Simulation summary

Within rev-vdW-DF2, the band of the rock of CH3 bonded to Si (mixed with the antisymmetric Si-C stretch of CH3 bonded to Si; the 2nd highest in wavenumber of 3 such; 2 modes per cell) at the reacting site after the step O-H* + SiMe3Cl → O-SiMe3* + HCl on a-SiO2 surface at a coverage of 4.1 OH/nm² (supercell cross-section 1.5 nm²) (remark: not checked against measurements; one small patch, and a learned potential made the glass; the product may have lower forms) is found to have an infrared intensity I⊥ (per cell, field perpendicular to the surface plane) of 5.8 km/mol.
Within rev-vdW-DF2, the band of the symmetric Si-H stretch of SiH3 bonded to Ge (one mode per cell) at the reacting site after the step SiH3Cl(g) → SiH3* + Cl* (at neighbouring atoms of two dimers in one row (bare Ge and bare Ge)) on Si (001) (2×1 phase, H-capped elsewhere) (supercell cross-section 2.4 nm²) (remark: not checked against measurements; the product may have lower forms) is found to have an infrared intensity I⊥ (per cell, field perpendicular to the surface plane) of 19 km/mol.